crystal & symmetry & theory & DOS near EF (about ±0.2 eV) [states/eV per atom] & mean Fermi speed [10⁵ m/s] \\
\hline
MgYPdAg & F-43m & r2SCAN+D3(BJ) & 0.606 & 6.414 \\
BiCuGeTe & R3m & v2-sregTM & 0.175 & 5.167 \\